Simulation summary

| Crystal | Space group | Theory | Mean interband ε2 from 800 to 2500 nm |
|---|---|---|---|
| SrScPt2Ga | I-4m2 | r2SCAN | 23 |
| Pd8InGe2 | C2/m, monoclinic | r2SCAN | 39 |
| Ru4Al13 | C2/m, monoclinic | r2SCAN | 14 |
| Au8Al2Ge | C2/m | r2SCAN | 70 |
| Nb5Ni4As4 | I4/m | r2SCAN | 42 |
| V4AuC2As | P-6m2, hexagonal | r2SCAN | 49 |
| Zr5FeRh2 | Pbam, orthorhombic | r2SCAN | 47 |
| Sc2PtCu2AuAl2 | P-4m2, tetragonal | r2SCAN | 26 |
| BaSrGe3 | Cmmm, orthorhombic | r2SCAN | 11 |
| ScHf7Zr2 | Cmmm, orthorhombic | r2SCAN | 40 |
| Pd6Cu2Sb | C2/m | r2SCAN | 47 |
| Ti2VAg | P4/mmm | r2SCAN | 37 |
| Sc8Ru2Ag | Imm2, orthorhombic | r2SCAN | 26 |
| Ta6Rh5Pt | Immm, orthorhombic | r2SCAN | 21 |
| La2Rh2Ge | C2/c, monoclinic | r2SCAN | 32 |
| BaCaLa2Te4 | P2/m | r²SCAN+rVV10 | 3.0 |
| YPd4Au2 | I4/mmm | r2SCAN | 42 |
| YPd4In6 | I-42m, tetragonal | r2SCAN | 32 |
| CaGaGe | P6_3/mmc, hexagonal | r2SCAN | 11 |
| Sc3Zr2Zn3 | Immm, orthorhombic | r2SCAN | 34 |
| Hf6RhAl2 | P-62m | r2SCAN | 28 |
| ordered Hf0.5Zr0.5PS | Imm2, orthorhombic | r2SCAN | 7.2 |
| VCr4Al | P4/mmm, tetragonal | r2SCAN | 15 |
| BaSr2In9 | R-3m | r2SCAN | 61 |